Calculated properties

1. rutile TiO2, Ru_Ti defect, μ_tot(q = -1) = 1 μB, μ_tot(q = -2) = 0 μB: HISS (remark: depends on the cell's size; this method missed its lab check) transition level above valence band (-1/-2) 3.45 eV, transition level below conduction band (-1/-2) 0.71 eV
2. MgZnSe2 in P-4m2, no. 115, Rh_Zn defect, chemically ordered alloy: DD-RSH-CAM (remark: less sure for a partly filled d or f shell; a charge may not be stable) transition level above valence band (+2/+1) 0.07 eV, transition level below conduction band (+2/+1) 3.68 eV
3. tetragonal PbTiO3 in P4mm, no. 99, Sc_Pb defect: HSE06 (remark: less sure for a partly filled d or f shell; the host's gap is unsure; this method missed its lab check) transition level above valence band (+1/0) 2.94 eV, transition level below conduction band (+1/0) 0.17 eV
4. nitrogen ad-atom on a free-standing MoSi2N4 sheet one layer thick: rev-vdW-DF2 (remark: such values missed their lab check) transition level above valence band (+1/0) -0.32 eV, transition level below conduction band (+1/0) 2.09 eV, transition level relative to the vacuum level (+1/0) -5.90 eV, transition level above valence band (0/-1) 0.92 eV, transition level below conduction band (0/-1) 0.84 eV, transition level relative to the vacuum level (0/-1) -4.66 eV
5. hexagonal La2O3 in P-3m1, Ni on La's site, net spin 4 μB at charge +1 and 3 μB at charge 0: DD-r2SCAN (remark: the same atoms are lower as another defect; the host itself traps this carrier about as well) transition level above valence band (+1/0) 1.24 eV, transition level below conduction band (+1/0) 4.79 eV
6. Pt replacing one P atom in isolated phosphorene: HSE06 (remark: the same atoms are lower as another defect; such values missed their lab check) transition level above valence band (+1/0) -0.04 eV, transition level below conduction band (+1/0) 1.64 eV, transition level relative to the vacuum level (+1/0) -5.50 eV, transition level above valence band (0/-1) 0.87 eV, transition level below conduction band (0/-1) 0.72 eV, transition level relative to the vacuum level (0/-1) -4.59 eV
7. 4H-SiC in P63mc, no. 186, P_C–P_Si complex, hexagonal C site plus cubic (k) Si site, M(q = +2) = 0 μ_B, M(q = +1) = 1 μ_B: r2SCAN (remark: one charge is never the lowest (negative U); the pair isn't bound at some charges; this method missed its lab check) transition level above valence band (+2/+1) 2.01 eV, transition level below conduction band (+2/+1) 0.59 eV
8. excess Co atom in non-crystalline SrTiO3, energetically preferred site of each cell, arithmetic mean over cells: HSE06 on r2SCAN geometries (remark: not checked against measurements; a learned potential made the glass) transition level above valence band (+3/+2) 1.18 eV, transition level above valence band (+2/+1) 3.53 eV, transition level above valence band (+1/0) 4.30 eV
9. monoclinic ZrO2 in P21/c, no. 14, Cl_O–F_i complex, ground-state structure at each charge state q: HSE06 (remark: not checked against measurements) transition level above valence band (+2/0) 1.50 eV, pressure coefficient of the transition level's height above the valence band (+2/0) -25 meV/GPa, pressure coefficient of the transition level's depth below the conduction band (+2/0) 22 meV/GPa
10. monoclinic HfO2, Ca_Hf–v_O complex, O sublattice position coordinated by 3 Hf atoms, mean separation 2.08 Å, total spin magnetization 0 μB (charge state 0), 1 μB (charge state -1), metastable state of the -1 defect: r2SCAN (remark: this method missed its lab check) transition level above valence band (0/-1) 3.54 eV, transition level below conduction band (0/-1) 1.04 eV
11. InGaZnO4 in P2/m, no. 10, Sn_Ga–v_In complex, cations ordered, In site, first shell of 6 O with mean distance 2.19 Å, m_tot = 2 μB at q = 0 and 1 μB at q = -1: r2SCAN (remark: one charge is never the lowest (negative U); the same atoms are lower as another defect; this method missed its lab check) transition level above valence band (0/-1) 0.21 eV, transition level below conduction band (0/-1) 1.58 eV
12. alpha-Al2O3, v_O–v_O complex, μ_tot(q = -1) = 1 μB, μ_tot(q = -2) = 0 μB: r2SCAN (remark: this method missed its lab check) transition level above valence band (-1/-2) 6.79 eV, transition level below conduction band (-1/-2) 0.36 eV
13. InAlP2 in P-4m2, K on In's site: DD-RSH-CAM transition level above valence band (+1/0) 0.52 eV, transition level below conduction band (+1/0) 1.85 eV, transition level above valence band (0/-1) 0.90 eV, transition level below conduction band (0/-1) 1.47 eV, transition level above valence band (-1/-2) 1.30 eV, transition level below conduction band (-1/-2) 1.08 eV
14. HfSiO4 in I41/amd, no. 141, W_Si defect: HSE06 (remark: spin-orbit coupling matters here, and is left out; less sure for a partly filled d or f shell; the host's gap may be too narrow) transition level above valence band (+2/+1) 3.42 eV, transition level below conduction band (+2/+1) 3.82 eV, transition level above valence band (+1/0) 4.41 eV, transition level below conduction band (+1/0) 2.83 eV, transition level above valence band (0/-1) 5.55 eV, transition level below conduction band (0/-1) 1.69 eV
15. excess Co atom in non-crystalline ZrSiO4, energetically preferred site of each cell, arithmetic mean over cells: PBEsol on r2SCAN geometries (remark: not checked against measurements; a learned potential made the glass; an electronic state is unsure) transition level above valence band (+1/0) 2.76 eV
16. single Ge interstitial in silicon-rich amorphous SiN:H with 13% H content, energetically preferred site of each cell, arithmetic mean over cells: PBEsol on r2SCAN geometries (remark: not checked against measurements; the glass is a bond-switching model; a charge between them is left out, as it didn't stay on the guest; inside a band) transition level above valence band (+4/+2) -0.67 eV
17. diamond-cubic Ge in Fd-3m, no. 227, As_Ge–Bi_Ge complex, μ_tot(q = +1) = 1 μB, μ_tot(q = 0) = 0 μB: HSE06 (remark: one charge is never the lowest (negative U); it has rearranged away from the named sites) transition level above valence band (+1/0) 0.17 eV, transition level below conduction band (+1/0) 0.63 eV
18. diamond cubic Si in Fd-3m, no. 227, Se_Si–Ni_i complex, ground-state structure at each charge state q: HSE06 transition level above valence band (+2/+1) 0.46 eV, pressure coefficient of the transition level's height above the valence band (+2/+1) -5 meV/GPa, pressure coefficient of the transition level's depth below the conduction band (+2/+1) -13 meV/GPa
19. wurtzite AlN, Ti_Al–H_i complex, net magnetization 0 μB (q = +2), 1 μB (q = +1), metastable geometry for q = +2: r2SCAN (remark: one charge is never the lowest (negative U); the pair isn't bound at some charges; this method missed its lab check) transition level above valence band (+2/+1) 2.22 eV, transition level below conduction band (+2/+1) 2.68 eV
20. HfZrO4 in Pc, no. 7, Ga_Hf–N_O complex, alloy with ordered site occupancies, energetically preferred defect structure taken separately for each charge: DD-r2SCAN (remark: its two charges lie on unlike sites or axes; not checked against measurements) transition level above valence band (+2/+1) 2.16 eV, pressure coefficient of the transition level's height above the valence band (+2/+1) 3 meV/GPa, pressure coefficient of the transition level's depth below the conduction band (+2/+1) 10 meV/GPa
21. an extra Rh atom in amorphous MgAl2O4, mean over cells' lowest sites: DD-PBE0 on r2SCAN geometries (remark: not checked against measurements; a learned potential made the glass) transition level above valence band (+3/+2) 2.54 eV, transition level above valence band (+2/+1) 3.25 eV, transition level above valence band (+1/0) 4.70 eV, transition level above valence band (0/-1) 4.95 eV
22. α-quartz GeO2, Rh_Ge defect: DD-RSH-CAM (remark: less sure for a partly filled d or f shell; a charge may not be stable; the host's gap may be too wide) transition level above valence band (-2/-3) 8.08 eV, transition level below conduction band (-2/-3) 0.30 eV
23. rhombohedral LaAlO3, Ni_i defect: r2SCAN with HSE06 band edges (remark: a lower state may be missing; less sure for a partly filled d or f shell; r2SCAN misplaces the host's 4f levels; the host's gap may be too narrow) transition level above valence band (+2/+1) 2.56 eV, transition level below conduction band (+2/+1) 2.76 eV, transition level above valence band (+1/0) 4.52 eV, transition level below conduction band (+1/0) 0.80 eV
24. B1 PbS, I_S defect: HSE06 + a hydrogenic model with r2SCAN's band mass (remark: spin-orbit coupling matters here, and is left out; this method missed its lab check) transition level above valence band (+1/0) 0.80 eV, transition level below conduction band (+1/0) 0.00 eV